Calculated properties

Crystal	Case	Method	Remark	ΔΔE_TS (covered − clean, each vs. gas phase) [eV]
decomposition of surface-bound HCHO to surface-bound HCO and H on Ir(111) with 2.9 coadsorbed CH2CHCH2 per nm²	A = 1.03 nm²	rev-vdW-DF2	this method missed its lab check on clean surfaces' barriers; the saddle is mainly another motion than the bond's breaking; the clean surface's value is doubtful	-0.05
reaction Ru(dmpd)2* → Ru(dmpd)* + dmpd* on Ru(0001) precovered with 1.3 dmpd per nm²	1.59 nm² cell, dmpd: 2,4-dimethylpentadienyl	RPBE//rev-vdW-DF2	the clean surface's value is doubtful; the clean surface was searched harder than the layer; the saddle is mainly another motion than the bond's breaking; it binds differently on the clean surface	1.85